monoclinic CuAl [C2/m], H at a vacancy of Cu near Cu on Al's site, replacing one 4i Al atom whose nearest neighbor is Cu at 2.43 Å, cell with β = 125° / RPBE (remark: not checked against measurements) / relative formation energy of H (most stable site = 0) under extreme Cu-rich conditions, at which a native defect forms at no energy cost 0.39 eV / relative formation energy of H (most stable site = 0) under extreme Al-rich conditions, at which a native defect forms at no energy cost 1.00 eV / formation energy above that of the most favorable H site, for chemical potentials at the middle of their allowed range 0.60 eV
tetragonal zirconium trialuminide [I4/mmm], H_i-V_Zr complex, Al3Zr-type structure / GGA-PBEsol (remark: not checked against measurements) / relative formation energy of H (most stable site = 0) under extreme Al-rich conditions, at which a native defect forms at no energy cost 0.05 eV / relative formation energy of H (most stable site = 0) under extreme Zr-rich conditions, at which a native defect forms at no energy cost 2.65 eV / formation energy above that of the most favorable H site, for chemical potentials at the middle of their allowed range 1.35 eV